Simulation summary

At the r2SCAN meta-GGA level, the neutral Co_{Pt} defect (site 3 of 5) in VCoPt14 [P4/mmm] (32-site supercell) (remark: doubtful) shows a density of states within about 0.4 eV of the Fermi energy of 1.086 states/eV per atom and a net spin magnetization integrated over the cell of 12.85 μB.

According to GGA-PBEsol, a sheet of TaPdNiTe3 has a vacuum work function of 4.59 eV.

According to HSE06 hybrid DFT, the (11-20) surface of Cd2In2O5 [R3m] (3.5 Å film) has a computed electronic band gap of 2.22 eV.

At the GGA-PBEsol level, the Sb_{Ge} defect (next to 1 Se) in Ge4SeTe3 [Pmc21] (12.5% Sb doping) shows a computed gap between the highest occupied and lowest unoccupied levels of 0.000 eV.